r2SCAN gives triclinic Ag2NiGeS4 (space group P1) an energy separation to the next valence band of the same spin of 0.28 eV. r2SCAN+rVV10 gives monoclinic MnInSn2S5 (space group P21) an energy separation to the next valence band of the same spin of 0.32 eV. r2SCAN+U+rVV10 gives Rb2Cu2NiCl6 (space group P-1) an energy separation to the next valence band of the same spin of 0.00 eV. r2SCAN+rVV10 gives La7ReCl12 (space group R-3) an energy separation to the next valence band of the same spin of 0.05 eV. r2SCAN+rVV10 predicts that triclinic KRuBr5 (space group P-1) has an energy separation to the next valence band of the same spin of 0.14 eV. r2SCAN gives orthorhombic Sr5TaN4F2 (space group Amm2) an energy separation to the next valence band of the same spin of 1.68 eV. r2SCAN+U predicts that monoclinic Mn3SiS2F6 (space group C2) has an energy separation to the next valence band of the same spin of 0.01 eV. r2SCAN predicts that triclinic SrYMnS4 (space group P-1) has an energy separation to the next valence band of the same spin of 0.01 eV. r2SCAN gives monoclinic Rb4RuO5 (space group C2) an energy separation to the next valence band of the same spin of 0.05 eV. r2SCAN+rVV10 gives monoclinic KTlOsCl6 (space group C2) an energy separation to the next valence band of the same spin of 0.38 eV. r2SCAN+rVV10 predicts that tetragonal Ca5P3 (space group I4/mcm) has an energy separation to the next valence band of the same spin of 0.15 eV. r2SCAN gives trigonal BaPtIO6 (space group P312) an energy separation to the next valence band of the same spin of 1.32 eV. r2SCAN+U+rVV10 predicts that tetragonal Cs2NiI4 (space group P4/mmm) has an energy separation to the next valence band of the same spin of 0.09 eV. r2SCAN+rVV10 predicts that tetragonal Rb2Cu(O2)Cl4 (space group I4/mmm) has an energy separation to the next valence band of the same spin of 0.75 eV. r2SCAN predicts that BaBiF6 (space group P42/mcm) has an energy separation to the next valence band of the same spin of 0.00 eV. r2SCAN gives tetragonal Na2BiF6 (space group P42/mnm) an energy separation to the next valence band of the same spin of 0.00 eV. r2SCAN predicts that orthorhombic Ca5NbN4F2 (space group Amm2) has an energy separation to the next valence band of the same spin of 2.13 eV. r2SCAN predicts that triclinic YAg7F12 (space group P-1) has an energy separation to the next valence band of the same spin of 0.00 eV.